Q: What does r2SCAN-D4/SMD//B3LYP-D4 give for aqueous Ti–N bond cleavage by H2O2 (O–O bond intact) in the TiF3-NH2 cluster model of an oxidized titanium nitride surface (3 additional explicit waters, etchant concentration 1 mol/L, via initial coordination of the entering group to the metal) (remark: this method missed its lab check; includes the metal's uptake of water; the metal may hold too few waters)?
A: The reactant-complex free energy at 25 °C, referenced to the free reactants is -107.4 kJ mol⁻¹, the relative Gibbs energy of intermediate 1 (bond intact, new group other than H2O on the metal center, 25 °C, separated reactants = 0) is -100.9 kJ mol⁻¹, the Gibbs energy ΔG at 25 °C of transition state 2 (3 hydrogen transfers) referenced to infinitely separated reactants is -94.1 kJ mol⁻¹, the Gibbs free energy of the second intermediate (bond intact, new non-water ligand on the metal) relative to the separated reactants at 25 °C is -133.0 kJ mol⁻¹, the Gibbs free energy of TS3 (Ti-N bond cleavage and H transfer) relative to the separated reactants at 25 °C is -91.9 kJ mol⁻¹ and the relative Gibbs energy of the post-reaction complex (25 °C, separated reactants as zero) is -157.4 kJ mol⁻¹.

Task: estimate the rev-vdW-DF2 with spin-orbit coupling result for a ZnCl2/HfS2 bilayer with CdI2-type ZnCl2 over HfS2, antiparallel, in AbC AcB stacking (stacking listed bottom to top, anions in uppercase, layers strained to a common in-plane lattice constant) (remark: not checked against measurements).
Answer: VBM at Γ relative to the vacuum level above -6.305 eV, VBM weight on layer 1 from the bottom 100 %, VBM weight on layer 2 from the bottom 0.00 %, E_CBM at M w.r.t. the vacuum above the top surface -5.289 eV, wavefunction weight on layer 1 from the bottom at the conduction band edge Ec 100 % and wavefunction weight on layer 2 from the bottom at the conduction band edge Ec 0.00 %